Calculated properties

Within a learned potential, which relaxed it where DFT didn't, Tc4Ge [P-3m1] is found to have an average atomic volume at the MLIP-relaxed geometry of 14.32 Å^3/atom, a ΔEf (MLIP-only relaxation) of 0.009 eV/atom and a MLIP hull distance at the MLIP-optimized geometry of 113 meV atom⁻¹.

Within a learned potential, which relaxed it where DFT didn't, LaMgOsH6 [F-43m] is found to have an average atomic volume at the MLIP-relaxed geometry of 11.26 Å^3/atom, a ΔEf (MLIP-only relaxation) of -0.206 eV/atom and a MLIP hull distance at the MLIP-optimized geometry of 256 meV atom⁻¹.

Tc6CoGe [Amm2] was studied in a learned potential, which relaxed it where DFT didn't, where its average atomic volume at the MLIP-relaxed geometry equals 13.69 Å^3/atom, its ΔEf (MLIP-only relaxation) equals 0.001 eV/atom and its MLIP hull distance at the MLIP-optimized geometry equals 71 meV atom⁻¹.

Within a learned potential, which relaxed it where DFT didn't, CsRh2Cd4I2 [P4/mmm] is found to have an average atomic volume at the MLIP-relaxed geometry of 27.48 Å^3/atom, a ΔEf (MLIP-only relaxation) of -0.504 eV/atom and a MLIP hull distance at the MLIP-optimized geometry of 135 meV atom⁻¹.

LaNi2B2 [I4/mmm] was studied in a learned potential, which relaxed it where DFT didn't, where its average atomic volume at the MLIP-relaxed geometry equals 13.22 Å^3/atom, its ΔEf (MLIP-only relaxation) equals -0.345 eV/atom and its MLIP hull distance at the MLIP-optimized geometry equals 131 meV atom⁻¹.

LaIrSe [P213] was studied in the learned potential PET-MAD, at its own relaxed structure and not DFT's, where its average atomic volume at the MLIP-relaxed geometry equals 22.87 Å^3/atom, its ΔEf (MLIP-only relaxation) equals -1.028 eV/atom and its MLIP hull distance at the MLIP-optimized geometry equals 514 meV atom⁻¹.

Within a learned potential, which relaxed it where DFT didn't, La2Hg2Te [P63/mmc] is found to have an average atomic volume at the MLIP-relaxed geometry of 30.20 Å^3/atom, a ΔEf (MLIP-only relaxation) of -0.999 eV/atom and a MLIP hull distance at the MLIP-optimized geometry of 99 meV atom⁻¹.

Within a learned potential, which relaxed it where DFT didn't, La6Si4Br5 [C2/m] is found to have an average atomic volume at the MLIP-relaxed geometry of 29.78 Å^3/atom, a ΔEf (MLIP-only relaxation) of -1.398 eV/atom and a MLIP hull distance at the MLIP-optimized geometry of 80 meV atom⁻¹.

Within a learned potential, which relaxed it where DFT didn't, RbPdH3 [Pm-3m] is found to have an average atomic volume at the MLIP-relaxed geometry of 11.36 Å^3/atom, a ΔEf (MLIP-only relaxation) of -0.034 eV/atom and a MLIP hull distance at the MLIP-optimized geometry of 189 meV atom⁻¹.

Within a learned potential, which relaxed it where DFT didn't, MoRe [Pm-3m] is found to have an average atomic volume at the MLIP-relaxed geometry of 15.11 Å^3/atom, a ΔEf (MLIP-only relaxation) of 0.091 eV/atom and a MLIP hull distance at the MLIP-optimized geometry of 91 meV atom⁻¹.

Within a learned potential, which relaxed it where DFT didn't, Ca2Lu5As5 [I4/mmm] is found to have an average atomic volume at the MLIP-relaxed geometry of 26.28 Å^3/atom, a ΔEf (MLIP-only relaxation) of -1.359 eV/atom and a MLIP hull distance at the MLIP-optimized geometry of 46 meV atom⁻¹.

Sc2Zr2S5 [P-3m1] was studied in a learned potential, which relaxed it where DFT didn't, where its average atomic volume at the MLIP-relaxed geometry equals 18.92 Å^3/atom, its ΔEf (MLIP-only relaxation) equals -1.871 eV/atom and its MLIP hull distance at the MLIP-optimized geometry equals 185 meV atom⁻¹.

Within a learned potential, which relaxed it where DFT didn't, SrRhCdH [P-6m2] is found to have an average atomic volume at the MLIP-relaxed geometry of 18.11 Å^3/atom, a ΔEf (MLIP-only relaxation) of -0.332 eV/atom and a MLIP hull distance at the MLIP-optimized geometry of 95 meV atom⁻¹.

Bi3Ni2Se3 [P63/mmc] was studied in a learned potential, which relaxed it where DFT didn't, where its average atomic volume at the MLIP-relaxed geometry equals 22.24 Å^3/atom, its ΔEf (MLIP-only relaxation) equals -0.174 eV/atom and its MLIP hull distance at the MLIP-optimized geometry equals 120 meV atom⁻¹.

Lu2IrH2 [I4/mmm] was studied in a learned potential, which relaxed it where DFT didn't, where its average atomic volume at the MLIP-relaxed geometry equals 13.54 Å^3/atom, its ΔEf (MLIP-only relaxation) equals -0.822 eV/atom and its MLIP hull distance at the MLIP-optimized geometry equals 10 meV atom⁻¹.

Within a learned potential, which relaxed it where DFT didn't, YRu2B2C [I4/mmm] is found to have an average atomic volume at the MLIP-relaxed geometry of 12.25 Å^3/atom, a ΔEf (MLIP-only relaxation) of -0.332 eV/atom and a MLIP hull distance at the MLIP-optimized geometry of 143 meV atom⁻¹.

YIr3GaSi [Imma] was studied in a learned potential, which relaxed it where DFT didn't, where its average atomic volume at the MLIP-relaxed geometry equals 16.39 Å^3/atom, its ΔEf (MLIP-only relaxation) equals -0.832 eV/atom and its MLIP hull distance at the MLIP-optimized geometry equals 26 meV atom⁻¹.

Rh2CuH3 [P-3m1] was studied in a learned potential, which relaxed it where DFT didn't, where its average atomic volume at the MLIP-relaxed geometry equals 7.77 Å^3/atom, its ΔEf (MLIP-only relaxation) equals 0.036 eV/atom and its MLIP hull distance at the MLIP-optimized geometry equals 44 meV atom⁻¹.

Within a learned potential, which relaxed it where DFT didn't, CaYAl2Si2 [P63/mmc] is found to have an average atomic volume at the MLIP-relaxed geometry of 20.69 Å^3/atom, a ΔEf (MLIP-only relaxation) of -0.497 eV/atom and a MLIP hull distance at the MLIP-optimized geometry of 39 meV atom⁻¹.

Within a learned potential, which relaxed it where DFT didn't, LiNbAl2 [P4/mmm] is found to have an average atomic volume at the MLIP-relaxed geometry of 16.38 Å^3/atom, a ΔEf (MLIP-only relaxation) of -0.211 eV/atom and a MLIP hull distance at the MLIP-optimized geometry of 108 meV atom⁻¹.

Lu2Pd2Bi [P4/mbm] was studied in the learned potential PET-MAD, at its own relaxed structure and not DFT's, where its average atomic volume at the MLIP-relaxed geometry equals 21.52 Å^3/atom, its ΔEf (MLIP-only relaxation) equals -0.894 eV/atom and its MLIP hull distance at the MLIP-optimized geometry equals 55 meV atom⁻¹.

Within a learned potential, which relaxed it where DFT didn't, MgFe3CoP12 [R-3] is found to have an average atomic volume at the MLIP-relaxed geometry of 13.62 Å^3/atom, a ΔEf (MLIP-only relaxation) of -0.428 eV/atom and a MLIP hull distance at the MLIP-optimized geometry of 84 meV atom⁻¹.

TaHgPbBi [P4/nmm] was studied in a learned potential, which relaxed it where DFT didn't, where its average atomic volume at the MLIP-relaxed geometry equals 25.91 Å^3/atom, its ΔEf (MLIP-only relaxation) equals 0.081 eV/atom and its MLIP hull distance at the MLIP-optimized geometry equals 81 meV atom⁻¹.

Within a learned potential, which relaxed it where DFT didn't, Ta4IrSi3 [I4/mcm] is found to have an average atomic volume at the MLIP-relaxed geometry of 15.17 Å^3/atom, a ΔEf (MLIP-only relaxation) of -0.568 eV/atom and a MLIP hull distance at the MLIP-optimized geometry of 150 meV atom⁻¹.

Within a learned potential, which relaxed it where DFT didn't, Ti4GeC3 [R-3m] is found to have an average atomic volume at the MLIP-relaxed geometry of 11.67 Å^3/atom, a ΔEf (MLIP-only relaxation) of -0.861 eV/atom and a MLIP hull distance at the MLIP-optimized geometry of 34 meV atom⁻¹.

Zn2Si2P2O11 [C2] was studied in a learned potential, which relaxed it where DFT didn't, where its average atomic volume at the MLIP-relaxed geometry equals 14.13 Å^3/atom, its ΔEf (MLIP-only relaxation) equals -2.623 eV/atom and its MLIP hull distance at the MLIP-optimized geometry equals 26 meV atom⁻¹.

Within a learned potential, which relaxed it where DFT didn't, YTeSe [P4/nmm] is found to have an average atomic volume at the MLIP-relaxed geometry of 25.48 Å^3/atom, a ΔEf (MLIP-only relaxation) of -1.573 eV/atom and a MLIP hull distance at the MLIP-optimized geometry of 131 meV atom⁻¹.

Within a learned potential, which relaxed it where DFT didn't, Li3Ga8 [Immm] is found to have an average atomic volume at the MLIP-relaxed geometry of 17.28 Å^3/atom, a ΔEf (MLIP-only relaxation) of -0.143 eV/atom and a MLIP hull distance at the MLIP-optimized geometry of 73 meV atom⁻¹.

Within a learned potential, which relaxed it where DFT didn't, CaTi2SiN2 [P-6m2] is found to have an average atomic volume at the MLIP-relaxed geometry of 12.84 Å^3/atom, a ΔEf (MLIP-only relaxation) of -1.125 eV/atom and a MLIP hull distance at the MLIP-optimized geometry of 251 meV atom⁻¹.

Within a learned potential, which relaxed it where DFT didn't, Ba2MgAuPb6 [Cm] is found to have an average atomic volume at the MLIP-relaxed geometry of 31.32 Å^3/atom, a ΔEf (MLIP-only relaxation) of -0.381 eV/atom and a MLIP hull distance at the MLIP-optimized geometry of 103 meV atom⁻¹.

TiCrP2 [P-6m2] was studied in a learned potential, which relaxed it where DFT didn't, where its average atomic volume at the MLIP-relaxed geometry equals 13.65 Å^3/atom, its ΔEf (MLIP-only relaxation) equals -0.748 eV/atom and its MLIP hull distance at the MLIP-optimized geometry equals 127 meV atom⁻¹.

Ta3N4F3 [P63/m] was studied in a learned potential, which relaxed it where DFT didn't, where its average atomic volume at the MLIP-relaxed geometry equals 17.84 Å^3/atom, its ΔEf (MLIP-only relaxation) equals -1.614 eV/atom and its MLIP hull distance at the MLIP-optimized geometry equals 269 meV atom⁻¹.